Ag$_2$BGaSe$_4$ (P1, triclinic)
functional: r2SCAN+rVV10
shear modulus of elasticity: 19 GPa
Young modulus: 51 GPa